PBEsol with a finer k-mesh on r²SCAN+rVV10 geometries gives a short-circuited Pt(111)/Hf₀.₅Zr₀.₅O₂(111)/Pt(111) capacitor with the film in the ferroelectric Pca2_1 phase (6 cation planes thick, ordered alloy, fcc Pt strained to fit the film, abrupt single-domain model, polarization counted from cubic fluorite, polarized from bottom to top, with one O vacancy just above cation plane 4 from the bottom (by its place in the cubic fluorite), on a site that is threefold in the bulk, one per 45 Å², neutral cell) (remark: not checked against measurements; an electrode reconstructed; includes a local reversal of the film's polarization; the defect may be spread over several sites; includes a change in the film far from the defect; includes a slide or shear of the stack; includes the electrode's rearranging) an uncorrected energy cost of creating a vacancy, taking O₂ at 0 K as the reference state of 3.49 eV.